First-principles data

| compound | symmetry | theory | formation energy [eV/atom] |
|---|---|---|---|
| CaRu₂S₄O₂ | C2 | GGA-PBEsol | -0.84 |